Simulation summary

Ba3I2Tl (space group Immm, #71) by r2SCAN+rVV10 => CIE L* 60, redness (a*) 1, b* 13, metric chroma C*_ab 13
La2PtCu4Ge3 (space group P-4m2) by r2SCAN => CIE L* 77, redness (a*) 2, b* 6, metric chroma C*_ab 7
CaNiSrZn (space group R3m, #160) by r2SCAN+rVV10 => CIE L* 82, redness (a*) -4, b* 7, metric chroma C*_ab 8
Ca2InNi4Sn3 (space group P-4m2, #115) by r2SCAN => CIE L* 79, redness (a*) 2, b* 11, metric chroma C*_ab 12
Al12La2Pd7 (space group P-6, #174) by r2SCAN => CIE L* 77, redness (a*) -1, b* 2, metric chroma C*_ab 2
Ag3Ca2InZn4 (space group P-4m2, #115) by r2SCAN => CIE L* 92, redness (a*) -1, b* 9, metric chroma C*_ab 9
B2Ir3Pr (space group P6/mmm, #191) by r2SCAN => CIE L* 79, redness (a*) 0.00, b* 8, metric chroma C*_ab 8
InMoS2 (space group P63/mmc) by r2SCAN+rVV10 => CIE L* 66, redness (a*) -2, b* -3, metric chroma C*_ab 4